Calculated properties

When V2O3 (α-Al2O3 type (trigonal), R-3c) is measured, the bulk modulus is 168.3 GPa (single crystal, 273 K, adiabatic, Hill average, ultrasonic pulse). According to r2SCAN+U, monoclinic vanadium sesquioxide has an incompressibility of 216 GPa. According to DFT (r2SCAN), CaSi2Se5 in Pbam has a mean atomic volume of 28.8 Å³ per atom. According to DFT (r2SCAN), BCMoTa in Cmcm, No. 63 has a mass per unit volume of 11.61 g/cm³, a decomposition energy (negative if stable) of -50 meV/atom, a cohesive energy (E_coh) of 7.50 eV/atom and a total density of states (TDOS) at EF of 0.21 per eV per atom. According to DFT (r2SCAN), Mg2FeIr2 in I4/mmm has a mean atomic volume of 15.4 Å³ per atom. At the r2SCAN+rVV10 level, KLi3O4Ti in P-1, No. 2 shows a mass per unit volume of 2.74 g/cm³, a decomposition energy (negative if stable) of -27 meV/atom and a cohesive energy (E_coh) of 5.02 eV/atom. According to r2SCAN+rVV10, Al4AsP3 in P63mc, No. 186 has a formation energy from the elements of -0.69 eV/atom. At the DFT (r2SCAN) level, CoN8Ti7 in Fm-3m, No. 225 (remark: the magnetic order is undecided) shows a largest site-resolved magnetic moment of 2.09 μB, a saturation magnetization of 0.20 T, a magnitude of the spin polarisation P at the Fermi energy of 34 % and a lowest energy among non-FM spin configurations, referenced to FM of 2 meV per magnetic atom. At the DFT (r2SCAN) level, monoclinic Ba2BiO6Sb shows a mass per unit volume of 7.40 g/cm³, a decomposition energy (negative if stable) of -42 meV/atom and a cohesive energy (E_coh) of 4.81 eV/atom.